BiLaTi(001) surface [#129] by r²SCAN => surface energy γ 0.71 J/m2
Ca₃O₅Ti [#127] by r²SCAN => magnetization M 0.00 μ_B/atom